Q: What does optB88-vdW give for a neutral S vacancy (site 2 of 3) in TaMoS3Se (P3m1) (24-atom cell, from the pure elements) (remark: doubtful: it includes the strain energy of another functional's geometry)?
A: The formation enthalpy is 3.33 eV.

Q: What does r2SCAN give for a neutral vacant magnesium site (Va<sub>Mg</sub>) (next to 4 Ga, 4 K and 6 Mg) in rhombohedral K-Mg-Ga compound K<sub>2</sub>Mg<sub>3</sub>Ga<sub>3</sub> (R3m) (32-atom supercell, elemental reference states) (remark: doubtful: it includes the strain energy of another functional's geometry)?
A: The formation enthalpy is -0.01 eV.